Calculated properties

ring fragment cyclo[C(CCH2)CCHCHCH] adsorbed on the Si-terminated NiSi2(111) facet / rev-vdW-DF2 / q_Bader(ads): -1.66 e / ΔΦ (after minus before adsorption) at one adsorbate per 1.15 nm²: -0.57 eV / wavenumber of the stiffest harmonic adsorbate mode: 3130 cm⁻¹
Zr(NMe2)4 adsorbed on α-cristobalite SiO2(101) with 4.9 Si-CH3 per nm², 0.61 intact molecules per nm² / r2SCAN+rVV10 / total Bader charge summed over the adsorbate atoms, net of nuclear charge: 0.01 e / ΔE_vac on adsorption: -0.03 eV
MoOF4 adsorbed on Mo(110) already carrying 23.2 B adatoms per square nanometre, surface cell area 1.12 nm² / rev-vdW-DF2 / q_Bader(ads): -0.12 e / adsorption-induced work function shift Δφ: 0.20 eV / wavenumber of the stiffest harmonic adsorbate mode: 1033 cm⁻¹
RhCl(CO) adsorbed on Rh(211) precovered with 5.6 CO per nm², 1.07 nm² cell / rev-vdW-DF2 (remark: an adsorbed state may be short-lived) / q_Bader(ads): -0.30 e / adsorption-induced work function shift Δφ: -0.10 eV / wavenumber of the stiffest harmonic adsorbate mode: 1827 cm⁻¹
Ru(cymene) adsorbed on Ru(10-15), cymene: p-cymene / rev-vdW-DF2 / q_Bader(ads): -0.19 e / ΔΦ (after minus before adsorption) at one adsorbate per 1.69 nm²: -0.91 eV / wavenumber of the stiffest harmonic adsorbate mode: 3072 cm⁻¹
WCl5 on clean Ir(111), 0.98 intact molecules per nm² / r2SCAN+rVV10 / total Bader charge summed over the adsorbate atoms, net of nuclear charge: -0.38 e / ΔWF on adsorption: 0.14 eV / adsorbate spin magnetic moment from Hirshfeld partitioning (absolute value): 0.71 Bohr magnetons
Hf(NEtMe)4 adsorbed on Si(110), with one H on each top Si atom, 0.60 intact molecules per nm² / r2SCAN+rVV10 / total Bader charge summed over the adsorbate atoms, net of nuclear charge: 0.00 e / ΔE_vac on adsorption: -0.10 eV
pyridine adsorbed on fluorinated monoclinic HfO2(001), with 7.6 bridging F per nm², 0.95 intact molecules per nm² / r2SCAN+rVV10 (remark: one of several forms of this termination; the surface is metastable, as it has a lower form) / total Bader charge summed over the adsorbate atoms, net of nuclear charge: 0.12 e / ΔE_vac on adsorption: -1.30 eV
Si(nPr)(OMe)3 adsorbed on TiN(111), with a full layer of O in the places of the next N, 0.68 intact molecules per nm² / r2SCAN+rVV10 (remark: an idealized termination; a bond of the surface opens) / total Bader charge summed over the adsorbate atoms, net of nuclear charge: 0.17 e / ΔWF on adsorption: -2.17 eV
GeCl4 on am-Al2O3 with a surface OH concentration of 7.2×10¹⁴ cm⁻², 0.90 intact molecules per nm² / r2SCAN+rVV10 (remark: one small patch, and a learned potential made the glass; the surface is metastable, as it has a lower form; a bond of the surface opens) / total Bader charge summed over the adsorbate atoms, net of nuclear charge: -0.14 e / ΔE_vac on adsorption: 0.68 eV
Ge(NMe2)4 adsorbed on bare Cu(111), 1.14 intact molecules per nm² / r2SCAN+rVV10 / total Bader charge summed over the adsorbate atoms, net of nuclear charge: -0.01 e / ΔWF on adsorption: -1.96 eV
Si2Cl6 adsorbed on the clean anatase TiO2(101) surface, 0.86 intact molecules per nm² / r2SCAN+rVV10 (remark: at best metastable, as a reacted form is lower in r2SCAN+rVV10) / total Bader charge summed over the adsorbate atoms, net of nuclear charge: 0.04 e / ΔE_vac on adsorption: -0.29 eV